Crystal & Case & Functional & Result \\
\hline
second transition state in the aqueous cleavage of the Si-Cl bond of Si(OSiH3)(OH)2-Cl (a cluster model of SiO2 with leftover Cl) by F⁻ & 3 further explicit waters, etchant at 1 mol/L, associative path; at this point: Si-Cl breaks & ωB97M-V/SMD//B3LYP-D4 & Si(central)–Cl(leaving) Wiberg index 0.34; charge of the central Si in Knizia's intrinsic atomic orbital scheme 1.88 e; leaving Cl atom charge (IAO) -0.71 e \\
intermediate in the aqueous cleavage of the Si-Cl bond of Si(OSiH3)2(OH)-Cl (a cluster model of SiO2 with leftover Cl) by HF & 3 further explicit waters, etchant at 1 mol/L, associative path; at this point: adduct & ωB97M-V/SMD//B3LYP-D4 & Si(central)–Cl(leaving) Wiberg index 0.52; charge of the central Si in Knizia's intrinsic atomic orbital scheme 1.81 e; leaving Cl atom charge (IAO) -0.59 e; WBI(Si–F, new bond) 0.47 \\
second transition state in the aqueous cleavage of the Si-Cl bond of Si(OH)3-Cl by F⁻ & 3 further explicit waters, etchant at 1 mol/L, associative path; at this point: Si-Cl breaks & ωB97M-V/SMD//B3LYP-D4 & Si(central)–Cl(leaving) Wiberg index 0.36; charge of the central Si in Knizia's intrinsic atomic orbital scheme 1.87 e; leaving Cl atom charge (IAO) -0.71 e \\
second transition state in the aqueous cleavage of the Si-Cl bond of Si(OH)3-Cl by acid hydrolysis with H3O⁺ & 3 further explicit waters, etchant at 1 mol/L, associative path; at this point: Si-Cl breaks and H transfer & ωB97M-V/SMD//B3LYP-D4 & Si(central)–Cl(leaving) Wiberg index 0.40; charge of the central Si in Knizia's intrinsic atomic orbital scheme 1.84 e; leaving Cl atom charge (IAO) -0.67 e \\
first transition state in the aqueous cleavage of the Si-Cl bond of Si(OH)3-Cl by F⁻ & 3 further explicit waters, etchant at 1 mol/L, associative path; at this point: Si-F forms & ωB97M-V/SMD//B3LYP-D4 & Si(central)–Cl(leaving) Wiberg index 0.75; charge of the central Si in Knizia's intrinsic atomic orbital scheme 1.77 e; leaving Cl atom charge (IAO) -0.45 e; forming-bond Si–F Wiberg index 0.17 \\
third transition state in the aqueous cleavage of the Si-Cl bond of SiCl2(OH)-Cl by water & 3 further explicit waters, in pure water, associative path; at this point: Si-Cl breaks & ωB97M-V/SMD//B3LYP-D4 & Si(central)–Cl(leaving) Wiberg index 0.40; charge of the central Si in Knizia's intrinsic atomic orbital scheme 1.50 e; leaving Cl atom charge (IAO) -0.66 e \\
the intermediate in the aqueous cleavage of the Si-Cl bond of Si(SiH3)3-Cl (a cluster model of silicon after a halogen's etch) by acid hydrolysis with H3O⁺ & 3 further explicit waters, etchant at 1 mol/L, associative path; at this point: adduct & ωB97M-V/SMD//B3LYP-D4 & Si(central)–Cl(leaving) Wiberg index 0.47; charge of the central Si in Knizia's intrinsic atomic orbital scheme 0.29 e; leaving Cl atom charge (IAO) -0.58 e; WBI(Si–O, new bond) 0.31 \\
second transition state in the aqueous cleavage of the Si-Cl bond of SiCl3-Cl by water (helped by HF) & 3 further explicit waters, etchant at 1 mol/L, associative path; at this point: Si-O forms & ωB97M-V/SMD//B3LYP-D4 & Si(central)–Cl(leaving) Wiberg index 0.73; charge of the central Si in Knizia's intrinsic atomic orbital scheme 1.30 e; leaving Cl atom charge (IAO) -0.43 e; forming-bond Si–O Wiberg index 0.05 \\